| Crystal | System | Theory | Remark | Result |
|---|---|---|---|---|
| bare monoclinic HfO2(-111) slab | recoil ejection of O from the surface, kick along the outward normal to the O atom, which has 3 O-Hf bonds to the surface and lies 0.46 Å below the highest atom, 1.31 nm² cell at 0 K, one trajectory after a recoil of 10.77 eV | r2SCAN molecular dynamics | - | atomic-sphere-projected spin magnetic moment of the oxygen at 4.81 fs into the trajectory 0.00 μB; atomic-sphere-projected spin magnetic moment of the oxygen at 10.15 fs into the trajectory 0.00 μB; atomic-sphere-projected spin magnetic moment of the oxygen at 15.52 fs into the trajectory 0.00 μB; atomic-sphere-projected spin magnetic moment of the oxygen at 23.76 fs into the trajectory 0.67 μB; atomic-sphere-projected spin magnetic moment of the oxygen at 33.86 fs into the trajectory 1.10 μB; atomic-sphere-projected spin magnetic moment of the oxygen at 43.55 fs into the trajectory 1.19 μB |
| initially bare TiN(100), then modified (N replaced by O: 5.6 per nm²) | recoil ejection of O from the surface, kick along the outward normal to the O atom, which has 5 O-Ti bonds to the surface and lies 0.16 Å below the highest atom, 0.71 nm² cell at 0 K, one trajectory after a recoil of 9.549 eV | r2SCAN molecular dynamics | - | atomic-sphere-projected spin magnetic moment of the oxygen at 49.33 fs into the trajectory 1.11 μB; atomic-sphere-projected spin magnetic moment of the oxygen at 59.49 fs into the trajectory 1.17 μB |
| MgO(100) surface without adsorbates | recoil ejection of O from the surface, kick along the outward normal to the O atom, which has 5 O-Mg bonds to the surface and is outermost, 1.41 nm² cell at 0 K, one trajectory after a recoil of 11.16 eV | r2SCAN molecular dynamics | - | atomic-sphere-projected spin magnetic moment of the oxygen at 49.08 fs into the trajectory 1.06 μB; atomic-sphere-projected spin magnetic moment of the oxygen at 60.08 fs into the trajectory 1.11 μB |
| bare amorphous InGaZnO4 | recoil ejection of O from the surface, kick along the outward normal to the O atom, which has 1 O-In and 1 O-Ga bonds to the surface and is outermost, 1.16 nm² cell at 0 K, one trajectory after a recoil of 6.035 eV | r2SCAN molecular dynamics | a learned potential made the glass | atomic-sphere-projected spin magnetic moment of the oxygen at 6.61 fs into the trajectory 0.00 μB; atomic-sphere-projected spin magnetic moment of the oxygen at 15.31 fs into the trajectory 0.00 μB; atomic-sphere-projected spin magnetic moment of the oxygen at 27.83 fs into the trajectory 1.27 μB; atomic-sphere-projected spin magnetic moment of the oxygen at 44.16 fs into the trajectory 1.41 μB; atomic-sphere-projected spin magnetic moment of the oxygen at 62.16 fs into the trajectory 1.49 μB |
| fluorinated α-Al2O3(0001), with 15.3 bridging F per nm² | recoil ejection of O from the surface, kick along the outward normal to the O atom, which has 4 O-Al bonds to the surface and lies 2.07 Å below the highest atom, 1.37 nm² cell at 0 K, one trajectory after a recoil of 23.24 eV | r2SCAN molecular dynamics | - | atomic-sphere-projected spin magnetic moment of the oxygen at 58.33 fs into the trajectory 1.43 μB; atomic-sphere-projected spin magnetic moment of the oxygen at 73.47 fs into the trajectory 1.45 μB; atomic-sphere-projected spin magnetic moment of the oxygen at 91.91 fs into the trajectory 1.52 μB; atomic-sphere-projected spin magnetic moment of the oxygen at 106.66 fs into the trajectory 1.56 μB |